Computed values

TaMoPt2 (Pmm2), on the lattice of WMoPt2 | r2SCAN | average nearest-neighbour interatomic distance: 2.733 Å | avg. NN distance at the Ta site (12 neighbors): 2.785 Å
InGaSe2 (R3m), -2.4% biaxial strain in the (0001) plane, other dimensions held | PBE+D3(BJ) | lowest optical-branch frequency at the BZ center (negative for an imaginary mode): 47.05 1/cm